DFT results

In substituting for Zn in MgZn2S3 (space group Cm) (1 in 10) was studied in r2SCAN, where its a equals 6.770 angstrom, its cell length b equals 11.66 angstrom, its lattice constant c equals 3.935 angstrom, its doped-site bond distance d$_{avg}$, averaged over the 4 nearest neighbours equals 2.632 angstrom and its relative change in mean atomic volume equals 2.551 %.

The point defect $\mathrm{Ni_{i}}^{0}$ in monoclinic NiNb$_2$S$_6$ (space group C2/m) (supercell size: 27 atoms) was studied in rVV10, where its near-Fermi-level density of states (DOS, window half-width ≈ 0.4 eV) equals 0.279 states/eV per atom, its spin polarization near the Fermi level equals -6.30 %, its cell spin magnetic moment equals 0.914 μ_B and its maximum atom-resolved spin moment equals 0.714 μ_B.

Within r2SCAN, rhombohedral La$_4$AsTe$_3$ (space group R$\bar{3}$m) is found to have a volume per atom of 33.1 Å3/atom.

C substituting for S (4-fold site) in V3S4 (space group P63/m) (1 in 16) was studied in OFR2, where its near-Fermi-level density of states (DOS, window half-width ≈ 0.4 eV) equals 0.557 states/eV per atom.

Within r2SCAN+SOC, the point defect $\mathrm{Sc_{Cu}}$ in orthorhombic Sr$_2$CuO$_3$ (space group Immm) (substituted fraction x = 1/5) (remark: doubtful: the average over energy may be far from the value at the Fermi level itself, and can even change the other way) is found to have a near-Fermi-level density of states (DOS, window half-width ≈ 0.4 eV) of 0.186 states/eV per atom.

Within r2SCAN+SOC, trigonal YRhZn (space group P31m) is found to have a near-Fermi-level density of states (DOS, window half-width ≈ 0.4 eV) of 0.489 states/eV per atom.

Within PBEsol, the point defect $\mathrm{C_{N}}$ (next to 2 Al and 2 Sc) in tetragonal Sc$_5$Al$_3$N$_8$ (space group P$\bar{4}$) (substituted fraction x = 1/16) is found to have a cell spin magnetic moment of 1 μ_B and a maximum atom-resolved spin moment of 0.472 μ_B.

Within r2SCAN+rVV10, the point defect $\mathrm{S_{F}}$ (site 1 of 3) in monoclinic SrMnF$_5$ (space group C2/c) (substituted fraction x = 1/20) (remark: not the ground state) is found to have a calculated widest DOS gap near the Fermi level E$_F$ of 0.732 eV and a calculated occupied-unoccupied gap of 0.732 eV.